{"formula": "MoWSSe3", "sg": "P2_1/m, No. 11", "xc": "GFN1-xTB (tight binding)", "remark": "doubtful: it relaxed to a cell whose proportions differ from the given one's by over 8%", "hole effective mass (harmonic mean over directions) [m_e]": 0.914}